Simulation summary

amorphous In-Ga oxide (In:Ga = 2:1), In atom (bonded to 6 O and 1 H; to 6 O without the defect; 2.30 Å from the defect) at an O vacancy holding two H (charge 0; as two H on metals; the missing O was bonded to 4 In; nearest metals In at 2.1 Å, In at 2.2 Å, In at 2.6 Å, In at 2.6 Å and In at 3.5 Å); DFT-r2SCAN (remark: such values missed their lab check, which had only other elements; a learned potential made the glass); ¹¹⁵In quadrupolar coupling constant C_Q -264 MHz; quadrupolar asymmetry parameter ηQ 0.54
amorphous indium gallium zinc oxide with an atomic ratio of In:Ga:Zn = 4:1:1, In atom (bonded to 5 O; 3.81 Å from the defect) at interstitial H (charge -1; as H on metal; nearest metals Zn at 1.7 Å, In at 2.1 Å, Ga at 2.2 Å, In at 3.2 Å and In at 3.7 Å); DFT-r2SCAN (remark: such values missed their lab check, which had only other elements; a learned potential made the glass; usually not the lowest form at this charge; includes a lasting rearrangement of the glass); ¹¹⁵In quadrupolar coupling constant C_Q -388 MHz; quadrupolar asymmetry parameter ηQ 0.40
amorphous In-Ga-Zn oxide (In:Ga:Zn = 10:1:1), In atom (bonded to 4 O; 3.52 Å from the defect) at an O vacancy (charge 0; the missing O was bonded to 3 In; nearest metals In at 1.8 Å, In at 1.8 Å, In at 3.0 Å, In at 3.2 Å and In at 3.5 Å); LAK on r2SCAN geometries (remark: such values missed their lab check, which had only other elements; a learned potential made the glass); ¹¹⁵In quadrupolar coupling constant C_Q 166 MHz
amorphous indium zinc oxide with an atomic In:Zn ratio of 5:1, In atom (bonded to 6 O at 2.10 to 2.50 Å), no defects, quench #1; LAK on r2SCAN geometries (remark: such values missed their lab check, which had only other elements; a learned potential made the glass); ¹¹⁵In quadrupolar coupling constant C_Q 139 MHz
amorphous In-Ga-Zn oxide (In:Ga:Zn = 3:1:1), In atom (with a share of the trapped electrons; neighbours O at 2.15, 2.19, 2.27 and 2.31 Å; nearest metal In at 2.78 Å; 1.77 Å from the defect) at an O vacancy holding one H (charge -1; as H on metal; the missing O was bonded to 3 In; nearest metals In at 1.8 Å, In at 2.0 Å, In at 2.5 Å, Zn at 2.6 Å and In at 3.6 Å); HSE06 on r2SCAN geometries (remark: such values missed their lab check, which had only other elements; a learned potential made the glass; metals trap two of the electrons, and in HSE06 such forms are almost never as stable as charge +1); ¹¹⁵In quadrupolar coupling constant C_Q -223 MHz; quadrupolar asymmetry parameter ηQ 0.61
amorphous indium gallium zinc oxide with an atomic ratio of In:Ga:Zn = 2:1:2, In atom (with a share of the trapped electrons; neighbours O at 2.10, 2.23, 2.36 and 2.37 Å; nearest metal Zn at 2.81 Å; 5.36 Å from the defect) at interstitial H (charge -1; as a hydroxyl; nearest metals Ga at 2.5 Å, Ga at 2.6 Å, Zn at 2.7 Å, Zn at 2.7 Å and Zn at 3.0 Å); LAK on r2SCAN geometries (remark: such values missed their lab check, which had only other elements; a learned potential made the glass; it may ionize in a larger cell; metals trap two of the electrons, and in HSE06 such forms are almost never as stable as charge +1; includes a lasting rearrangement of the glass); ¹¹⁵In quadrupolar coupling constant C_Q -323 MHz; quadrupolar asymmetry parameter ηQ 0.58
InGaZnO4 (amorphous, quench rate = 270 K/ps), In atom (with a share of the trapped electrons; neighbours O at 2.19, 2.21, 2.22, 2.34 and 2.52 Å; nearest metal In at 2.66 Å; 4.64 Å from the defect) at an O vacancy holding one H (charge -1; as H on metal; the missing O was bonded to 1 In, 1 Ga and 1 Zn; nearest metals Zn at 1.5 Å, Ga at 2.0 Å, In at 2.8 Å, In at 3.2 Å and Ga at 3.3 Å); LAK on r2SCAN geometries (remark: such values missed their lab check, which had only other elements; a learned potential made the glass; it may ionize in a larger cell; metals trap two of the electrons, and in HSE06 such forms are almost never as stable as charge +1); ¹¹⁵In quadrupolar coupling constant C_Q -336 MHz; quadrupolar asymmetry parameter ηQ 0.74
amorphous indium gallium zinc oxide with an atomic ratio of In:Ga:Zn = 3:1:2, In atom (bonded to 6 O; 3.50 Å from the defect) at interstitial H (charge -1; as H on metal; nearest metals Ga at 1.7 Å, In at 1.9 Å, Zn at 2.2 Å, Ga at 3.0 Å and In at 3.4 Å); LAK on r2SCAN geometries (remark: such values missed their lab check, which had only other elements; a learned potential made the glass; the structure isn't a minimum in HSE06; usually not the lowest form at this charge); ¹¹⁵In quadrupolar coupling constant C_Q -168 MHz
amorphous In2O3 (a-In2O3), In atom (bonded to 6 O; 3.80 Å from the defect) at interstitial H (charge +1; as a hydroxyl; nearest metals In at 2.6 Å, In at 2.8 Å, In at 2.9 Å, In at 3.2 Å and In at 3.3 Å); LAK on r2SCAN geometries (remark: such values missed their lab check, which had only other elements; a learned potential made the glass); ¹¹⁵In quadrupolar coupling constant C_Q -136 MHz
amorphous indium gallium zinc oxide with an atomic ratio of In:Ga:Zn = 2:1:1, In atom (with a share of the trapped electrons; neighbours O at 2.05, 2.12 and 2.16 Å; nearest metal Ga at 2.69 Å; 1.92 Å from the defect) at an O vacancy (charge 0; the missing O was bonded to 1 In, 1 Ga and 1 Zn; nearest metals Ga at 1.5 Å, In at 1.9 Å, Zn at 2.5 Å, Ga at 3.4 Å and Zn at 3.5 Å); HSE06 on r2SCAN geometries (remark: such values missed their lab check, which had only other elements; a learned potential made the glass; the sign means little, as η is near 1); ¹¹⁵In quadrupolar coupling constant C_Q -197 MHz; quadrupolar asymmetry parameter ηQ 0.98
amorphous In-Ga-Zn oxide (In:Ga:Zn = 1:2:1), In atom (bonded to 5 O; to 6 O without the defect; 3.79 Å from the defect) at an O vacancy (charge 0; the missing O was bonded to 3 In and 1 Ga; nearest metals In at 1.3 Å, Ga at 2.0 Å, In at 2.4 Å, In at 2.5 Å and Zn at 3.1 Å); HSE06 on r2SCAN geometries (remark: such values missed their lab check, which had only other elements; a learned potential made the glass); ¹¹⁵In quadrupolar coupling constant C_Q -247 MHz
amorphous indium gallium oxide with an atomic In:Ga ratio of 1:1, In atom (neighbours O at 2.13, 2.22, 2.30, 2.36, 2.36 and 2.54 Å; H at 1.95 Å; nearest metal Ga at 3.19 Å; 1.95 Å from the defect) at an O vacancy holding two H (charge 0; as two H on metals; the missing O was bonded to 1 In and 2 Ga; nearest metals Ga at 1.9 Å, Ga at 2.0 Å, In at 2.2 Å, In at 3.2 Å and Ga at 3.2 Å); DFT-r2SCAN (remark: such values missed their lab check, which had only other elements; a learned potential made the glass); ¹¹⁵In quadrupolar coupling constant C_Q -193 MHz; quadrupolar asymmetry parameter ηQ 0.26
amorphous indium gallium zinc oxide with an atomic ratio of In:Ga:Zn = 1:1:4, In atom (bonded to 5 O; to 6 O without the defect; 2.59 Å from the defect) at interstitial H (charge +1; as a hydroxyl; nearest metals Ga at 2.4 Å, Zn at 2.6 Å, In at 2.6 Å, Ga at 3.1 Å and Ga at 3.5 Å); LAK on r2SCAN geometries (remark: such values missed their lab check, which had only other elements; a learned potential made the glass); ¹¹⁵In quadrupolar coupling constant C_Q -234 MHz
amorphous indium zinc oxide with an atomic In:Zn ratio of 2:1, In atom (bonded to 6 O; 2.57 Å from the defect) at interstitial H (charge +1; as a hydroxyl; nearest metals Zn at 2.3 Å, In at 2.6 Å, In at 2.6 Å, Zn at 2.6 Å and In at 2.9 Å); HSE06 on r2SCAN geometries (remark: such values missed their lab check, which had only other elements; a learned potential made the glass); ¹¹⁵In quadrupolar coupling constant C_Q -307 MHz
amorphous indium zinc oxide with an atomic In:Zn ratio of 1:3, In atom (bonded to 4 O and 1 H; to 5 O without the defect; 1.86 Å from the defect) at an O vacancy holding one H (charge +1; as H on metal; the missing O was bonded to 1 In and 3 Zn; nearest metals Zn at 1.9 Å, In at 2.1 Å, Zn at 2.3 Å, Zn at 2.8 Å and Zn at 3.2 Å); LAK on r2SCAN geometries (remark: such values missed their lab check, which had only other elements; a learned potential made the glass); ¹¹⁵In quadrupolar coupling constant C_Q -274 MHz
amorphous indium gallium zinc oxide with an atomic ratio of In:Ga:Zn = 5:1:3, In atom (bonded to 5 O; 3.99 Å from the defect) at an O vacancy holding one H (charge +1; as H on metal; the missing O was bonded to 2 In, 1 Ga and 1 Zn; nearest metals In at 2.0 Å, In at 2.2 Å, Zn at 2.5 Å, Ga at 2.8 Å and Zn at 3.6 Å); DFT-r2SCAN (remark: such values missed their lab check, which had only other elements; a learned potential made the glass; the structure isn't a minimum in HSE06); ¹¹⁵In quadrupolar coupling constant C_Q -138 MHz; quadrupolar asymmetry parameter ηQ 0.49